Computed values

Within PET-OMAD-S (machine-learned potential), a (010)-oriented surface of CV2 (Pbcn) (5.7 Å thick film) is found to have a surface energy of 3.5 J/m2. Within DFT (PBEsol), a (110)-oriented surface of Mn2ZnAl (P4/mmm) (7.7 Å thick film) is found to have a surface energy of 2.1 J/m2. Within DFT (PBE), a (010)-oriented surface of SnSi3CGe3 (Cm) (7.7 Å thick film) (remark: doubtful: it includes the strain energy of another functional's geometry) is found to have a surface energy of 1.1 J/m2. Within DFT (PBEsol), the (001) surface of HfZrN2 (I41/amd) (9.1 Å film) (remark: doubtful: it includes the strain energy of another functional's geometry) is found to have a surface energy of 1.8 J/m2.